Within r²SCAN, the 189Os Mössbauer spectrum of Sr4FeOsO8 (Cmmm) is found to have an Os IS (vs. 189Ir source) of -0.20 mm/s.